Computed values

At the HSE06 on r2SCAN geometries level, an In atom (bonded to 6 O; 3.72 Å from the defect) at interstitial H (charge -1; as a hydroxyl; nearest metals In at 2.5 Å, In at 2.7 Å, In at 2.8 Å, Ga at 2.8 Å and Ga at 2.9 Å) in amorphous In-Ga-Zn-O (In:Ga:Zn = 10:1:1) (remark: such values missed their lab check, which had only other elements; a learned potential made the glass; it may ionize in a larger cell; metals trap two of the electrons, and in HSE06 such forms are almost never as stable as charge +1) shows a quadrupole coupling C_Q of ¹¹⁵In of 149 MHz. According to PBEsol on HSE06 geometries, the Cu_Zn–Li_Zn pair in B4 ZnO (charge 0, spin 1, about Cs symmetry, nucleus: Cu with 4 O at 1.85 to 1.92 Å, part of the defect and with the most spin) has a net spin on the atom (in its Voronoi cell) of 0.793 electrons. According to DLPNO-CCSD(T)/CBS//B3LYP-D4 plus ωB97M-V/SMD solvation, Si-Si bond cleavage in SiH2F-SiH3 (a cluster model of silicon) by OH⁻ in aqueous solution (3 additional explicit water molecules, 1 M etchant, associative mechanism) (remark: this method missed its lab check; rough, as its top isn't a saddle) has a Gibbs energy barrier at 25 °C (largest rise from the reactants or any minimum reached first) of 34.2 kJ/mol and a log10 of the Eyring rate per bond in s⁻¹ (25 °C, 1 mol/L of etchant) of 6.8. At the RPBE level, Cu at the [1-10] Σ11 (113) symmetric tilt grain boundary in bcc Mo (0.99 nm² per solute atom) (remark: the same calculation in r2SCAN missed its lab check) shows a segregation energy from a substitutional site in bulk Mo (negative if bound) (most stable site) of -0.87 eV. At the HSE06 on r2SCAN geometries level, an O atom (bonded to 1 In, 1 Ga and 2 Zn; 3.95 Å from the defect) at an O vacancy (charge +2; the missing O was bonded to 1 In, 1 Ga and 2 Zn; nearest metals Zn at 2.1 Å, Zn at 2.3 Å, Ga at 2.3 Å, In at 2.6 Å and Ga at 2.9 Å) in amorphous In-Ga-Zn-O (In:Ga:Zn = 1:1:4) (remark: such values missed their lab check; a learned potential made the glass) shows a quadrupole coupling C_Q of ¹⁷O of -2.69 MHz. At the binary-encounter-Bethe (BEB) theory on Hartree-Fock orbitals with an ωB97M-V threshold level, gaseous GaMe3(thf) (name: trimethyl(tetrahydrofuran)gallium) (remark: this method missed its lab check) shows a peak total electron-impact ionization cross section of 23.4 Å². At the HSE06 on r2SCAN geometries level, an O atom (bonded to 3 Ga; 4.00 Å from the defect) at an O vacancy with one H 3.9 Å away (charge +1; as H on metal; the missing O was bonded to 3 Ga; the metals nearest to the vacant site are Ga at 1.8 Å, Ga at 2.1 Å, Ga at 2.4 Å, Ga at 2.9 Å and Ga at 3.2 Å) in amorphous Ga-Zn-O with Ga:Zn = 5:1 (remark: such values missed their lab check; a learned potential made the glass) shows a quadrupole coupling C_Q of ¹⁷O of -4.82 MHz. According to LC-ωPBE-D3(BJ)/SMD//B3LYP-D4, the aqueous cleavage of the Si-Si bond of SiF3-Si(OH)3 (a cluster model of silicon) by HF2⁻ (3 further explicit waters, etchant at 1 mol/L, associative path) (remark: this method missed its lab check; in ωB97M-V/SMD it lies below a neighboring minimum, so is no barrier from that side) has a Gibbs energy of the first transition state relative to the separated reactants (Si-F forms, 25 °C) of 9.2 kJ/mol. At the DFT (r2SCAN) level, a Ga atom (bonded to 4 O; 3.47 Å from the defect) at an O vacancy (charge +2; the missing O was bonded to 3 Ga; nearest metals Ga at 1.9 Å, Ga at 1.9 Å, Ga at 2.0 Å, Ga at 3.5 Å and Ga at 3.6 Å) in amorphous In-Ga oxide (In:Ga = 1:5) (remark: not checked against measurements; a learned potential made the glass; without the cell's charged background, about 0.2 eV higher per unit of positive charge; with the core hole its sign may differ) shows an initial-state Ga 1s binding-energy shift (relative to its element's mean in the defect-free film) of 0.14 eV and an initial-state Ga 1s binding-energy shift (relative to the same atom without the defect) of 0.45 eV. At the r2SCAN+rVV10 with HSE06 band edges level, Pd on Mo's site in 3R-MoS2 in R3m (in the growth that favours it most, with chemical potentials relative to the elements of -0.85 eV for Pd and -2.79 eV for Mo) (remark: an unsure finite-size correction; not checked against measurements) shows a formation energy with Fermi level at valence band top (charge -3) of 6.87 eV and a formation energy with Fermi level at valence band top (charge -4) of 8.83 eV. According to HSE06-D3(BJ)//r2SCAN+rVV10 with a CCSD(T) cluster correction, the reaction N-H* + BF3 → N-BF2* + HF (first ligand exchange) on β-Si3N4(0001) with 6.0 NH2 and 6.0 NH per nm² (1.50 nm² cell) (remark: not checked against measurements) has an adsorption energy before reaction (negative if bound) of -1.39 eV, a reaction energy (from the separated reactants to the separated products) of 0.02 eV, a reaction energy (from the separated reactants to the adsorbed products, before desorption) of -0.15 eV and a desorption energy of the gaseous product of 0.18 eV. According to binary-encounter-Bethe (BEB) theory on G0W0 levels//ωB97X-D3(BJ), gaseous TaO(OH)(OtBu)2 (name: bis(tert-butoxo)(hydroxo)oxotantalum) (remark: not checked against measurements) has a total electron-impact ionization cross section at 100 eV of 34.0 Å², a total electron-impact ionization cross section at 200 eV of 27.6 Å², a total electron-impact ionization cross section at 500 eV of 16.5 Å² and a total electron-impact ionization cross section at 1000 eV of 10.1 Å².